First-principles data

trigonal Ti₂W₅C₃N₄ in P3m1, #156 was studied in HSE, where its E_f equals -0.50 eV atom⁻¹.